Calculated properties

When R3m-phase InGaZnO4 doped on the Ga site at Ce/(Ce + Ga) = 11.1 at.% (1.4×10²¹ Ce atoms/cm³) (gallium and zinc occupying different crystal layers, neutral dopant superlattice, r2SCAN cell parameters of the undoped host, SOC excluded) is calculated with TASK on r²SCAN geometries (remark: not checked against measurements; dopant states pin the Fermi level, so the carrier count is an estimate), the mean energy of the lowest majority-spin Ce f level in the conduction band (above the valence band edge) is 3.19 eV, the bottom of the lowest majority-spin Ce f level in the conduction band (above the valence band edge) is 3.08 eV, the top of the lowest majority-spin Ce f level in the conduction band (above the valence band edge) is 3.24 eV, the filling of the lowest majority-spin Ce f level in the conduction band is 96 % and the share on Ce of the lowest majority-spin Ce f level in the conduction band is 85 %.